Within r2SCAN+rVV10, As2EuSr in P-62m (remark: the magnetic order is undecided) is found to have a largest atomic moment of 6.73 μB, a magnetisation of 0.00 T, a size of the spin polarisation at Fermi level of 0.00 % and a lead of parallel spins over the best other order of -1 meV per magnetic atom.

Within r²SCAN, Ag2BeSe4Sn in I-4 is found to have a net magnetic moment of 0.00 μB/atom.

Within HSE, Al3Ca3GeO12Ta in Ia-3 is found to have a formation energy of -2.98 eV/atom.

Co3Cu3O12Te2 in I213 was studied in r2SCAN+U, where its shear modulus equals 59 GPa and its Young's modulus equals 158 GPa.

ordered TiGe0.75Si0.25 in P21/m was studied in GGA-PBEsol, where its density equals 5.92 g/cm³, its energy above competing phases equals 28 meV/atom and its states at Fermi level equals 0.23 per eV per atom.

Within r²SCAN, a (001)-oriented surface of As12Be8GeP4Sn7 in P1 (remark: may be polar) is found to have a surface energy of 0.95 J/m2.

Cu_i in β-arsenic tritelluride in R-3m was studied in a hydrogen-like model (on r2SCAN+rVV10's band mass) (remark: a hydrogen-like estimate), where its defect's donor level, below the conduction-band bottom equals 0.00 eV and its defect's deepest level, from the nearer band edge equals 0.00 eV.

Within r²SCAN, a neutral Sc vacancy in Sc6AuZn5 in Cmmm (Sc-rich) is found to have a formation energy of 2.24 eV.

Within r²SCAN, indium gallium zinc oxide in C2/m is found to have a density of 6.39 g/cm³, an energy above competing phases of 13 meV/atom and a cohesive energy of 4.47 eV/atom. When ZnInGaO4 (R-3m) is measured, the density is 6.1 g/cm³ (single crystal, epitaxial film, X-ray reflectivity).

Within r²SCAN, AlGe2U in P4/mmm is found to have a formation energy of -0.35 eV/atom.

BaCu3Se3 in Pm-3n was studied in HSE, where its calculated band gap equals 0.00 eV.

Within r²SCAN, a (011)-oriented surface of CaPtZn in Cmcm is found to have a work function of 3.29 eV.

B4MgMo in P6/mmm was studied in r2SCAN+rVV10, where its shear modulus equals 193 GPa and its Young's modulus equals 447 GPa.

Y3CuGe3 in Imm2 was studied in r²SCAN, where its shear modulus equals 56 GPa and its Young's modulus equals 137 GPa.

Within GGA-PBEsol, Pb6IrO12 in R-3 is found to have a bulk modulus of 119 GPa.

Within r²SCAN, ordered Cd0.5Zn0.5O in R-3m is found to have a density of 5.75 g/cm³ and a cohesive energy of 3.24 eV/atom.